Calculations on the initial uptake of SiH2I2 after the inhibitor (dimethylamino)trimethylsilane (100 Pa; a layer with a one-molecule gap in each cell wherever it stays, which leaves SiOCH with none) on Si(100)-(2×1), with one H on each dimer atom versus methylated amorphous SiO2 (a model of SiOCH), with 2.8 Si-CH3 and 1.4 OH per nm² (precursor partial pressure 10 Pa) with transition-state theory on HSE06-D3(BJ)//r2SCAN+rVV10 (no better than guessing on published processes) (remark: r2SCAN+rVV10 missed its lab check on sticking probabilities; first steps on ideal surfaces, not a film's selectivity; one patch of a glass that a learned potential made; the limits are for a further step that takes 1 s or no time; the slab may have a lower form; this approach missed its lab check on selectivity; uptake on H-terminated Si is rough) yield a lower bound on log10 of the uptake rate on hydrogen-terminated silicon relative to SiOCH at 250 °C of -6.1, a lower bound on log10 of the uptake rate on hydrogen-terminated silicon relative to SiOCH at 400 °C of -4.3, a lower bound on log10 of the uptake rate on hydrogen-terminated silicon relative to SiOCH at 550 °C of -3.2, an upper bound on log10 of the ratio of the uptake rate on H-terminated Si to that on SiOCH at 250 °C of -4.1, an upper bound on log10 of the ratio of the uptake rate on H-terminated Si to that on SiOCH at 400 °C of -2.8 and an upper bound on log10 of the ratio of the uptake rate on H-terminated Si to that on SiOCH at 550 °C of -1.9.